Al2O3 (space group R-3c, no. 167), corundum-type structure, in biaxial tension in (10-10), equal strains in the plane, free along its normal / RPBE (remark: not checked against measurements; in r2SCAN an instability sets in before the peak; the crystal gives way abruptly) / ideal biaxial strength (first maximum of the true stress) 26.4 GPa / biaxial ε_eng at σ_peak 9 %
Ir (space group Fm-3m, no. 225), in biaxial tension in (110), equal strains in the plane, free along its normal / RPBE (remark: not checked against measurements; in r2SCAN an instability sets in before the peak) / ideal biaxial strength (first maximum of the true stress) 44.6 GPa / biaxial ε_eng at σ_peak 14 %
Si (space group Fd-3m, no. 227), in biaxial tension in (100), equal strains in the plane, free along its normal / HSE06 on r2SCAN geometries (remark: not checked against measurements; a rough estimate, from a coarse k-mesh) / ideal biaxial tensile strength (estimated at the r2SCAN strain of maximum stress) 17.9 GPa
GaN (space group P63mc, no. 186), wurtzite structure, in biaxial tension in (0001), equal strains in the plane, free along its normal / RPBE (remark: not checked against measurements) / ideal biaxial strength (first maximum of the true stress) 27.4 GPa / biaxial ε_eng at σ_peak 16 %
AlNi (space group Pm-3m, no. 221), in biaxial tension in (110), equal strains in the plane, free along its normal / RPBE (remark: not checked against measurements) / ideal biaxial strength (first maximum of the true stress) 16.7 GPa / biaxial ε_eng at σ_peak 12 %
Ru (space group P63/mmc, no. 194), in biaxial tension in (10-10), equal strains in the plane, free along its normal / r²SCAN (remark: not checked against measurements; in r2SCAN an instability sets in before the peak) / ideal biaxial strength (first maximum of the true stress) 44.7 GPa / biaxial ε_eng at σ_peak 13 % / theoretical strength as a fraction of the biaxial elastic modulus 0.063
NiSi (space group Pnma, no. 62), MnP-type structure, axes b < a < c, in biaxial tension in (100), equal strains in the plane, free along its normal / GGA-PBEsol (remark: not checked against measurements; not well converged with the k-mesh, so an early peak may not be real) / ideal biaxial strength (first maximum of the true stress) 13.3 GPa / biaxial ε_eng at σ_peak 7.2 %